Q: What does r2SCAN give for Ti2Te (space group C2/m)?
A: The number of 3d electrons per titanium atom in filled states is 3.0, the occupied Ti 3d band center relative to the Fermi level is -1.38 eV, the number of 5s electrons per tellurium atom in filled states is 1.7, the occupied Te 5s band center relative to the Fermi level is -12.40 eV, the number of 5p electrons per tellurium atom in filled states is 4.4 and the occupied Te 5p band center relative to the Fermi level is -4.12 eV.

Q: What does r2SCAN+rVV10 give for Rb4HgBr6 (space group R-3c)?
A: The electric field gradient V_zz at Br is 17.9 ×10²¹ V/m², the η of the EFG at Br is 0.15, the Br quadrupolar coupling magnitude is 134 MHz and the highest-frequency Br NQR line is 67.2 MHz.

Q: What does r2SCAN+rVV10 give for β-AuSe?
A: The volume-normalized absorption cross section of a small nanosphere in water (400–700 nm) is 15 μm²/μm³ and the volume-normalized absorption cross section of a small nanosphere in water (700–1350 nm) is 1.6 μm²/μm³.

Q: What does r2SCAN+rVV10 give for C6H10Br2HgN2S4 (space group P-1)?
A: The computed smallest direct gap including spin–orbit coupling (SOC) is 3.17 eV.

Q: What does r2SCAN+rVV10 give for In2Sr6ON (space group Fm-3m)?
A: The computed electronic band gap is 0.24 eV.

Q: What does r2SCAN+U give for Fe7Ti5O18 (space group P1)?
A: The saturation magnetisation μ_0M_s is 0.74 T.

Task: estimate the r2SCAN result for Ga5Pt3La2 (space group Ibam).
Answer: NN Pt–Ga separation 2.52 Å and NN La–Pt separation 3.20 Å

Q: What does r2SCAN give for GdRu4Sn6 (space group I-42m)?
A: The number of 5s electrons per tin atom in filled states is 1.4, the occupied Sn 5s band center relative to the Fermi level is -7.22 eV, the number of 5p electrons per tin atom in filled states is 2.5 and the occupied Sn 5p band center relative to the Fermi level is -2.77 eV.

Q: What does r2SCAN give for PtBaP (space group P2_13)?
A: The plasma frequency is 1.67 eV, the square root of the mean-square Fermi velocity is 2.93 ×10⁵ m/s and the figure of merit ρ_0λ is 55.5 ×10⁻¹⁶ Ω m².

Q: What does HSE06 give for UCs2I4F2 (space group C2/m)?
A: The computed smallest direct band-gap energy E_g,dir is 3.40 eV.

Q: What does r2SCAN give for AlY2Si2 (space group P4/mbm)?
A: The real permittivity ε′ at 633 nm is 9.5 and the ε″(633 nm) is 21.

Task: estimate the r2SCAN result for RbH3As4O12 (space group P1).
Answer: number of 4p electrons per arsenic atom in filled states 1.2, band center ε_4p − E_VBM of occupied As states -5.22 eV, number of 2p electrons per oxygen atom in filled states 4.9 and band center ε_2p − E_VBM of occupied O states -2.48 eV

Task: estimate the r2SCAN result for Rh3Mg2Te (space group P-3m1).
Answer: electric field gradient V_zz at Mg 0.03 ×10²¹ V/m², electric field gradient V_zz at Te -1.32 ×10²¹ V/m² and η of the EFG at Te 0.00

Task: estimate the r2SCAN result for PbCaRbF7 (space group Cmcm).
Answer: mean atoms-in-molecules (AIM) basin volume for Rb 27.2 Å³, mean atoms-in-molecules (AIM) basin volume for Ca 11.3 Å³, mean atoms-in-molecules (AIM) basin volume for Pb 12.2 Å³ and mean atoms-in-molecules (AIM) basin volume for F 16.1 Å³

Task: estimate the r2SCAN result for Ga8Zn3Sr3 (space group C2/m).
Answer: volume-normalized absorption cross section of a small nanosphere in water (400–700 nm) 14 μm²/μm³ and volume-normalized absorption cross section of a small nanosphere in water (700–1350 nm) 3.8 μm²/μm³

Q: What does r2SCAN+U give for Ti13Mg5O30 (space group Cm)?
A: The m_e* (20° from [101]) is 4.5 m_e and the m_e* along b is 11 m_e.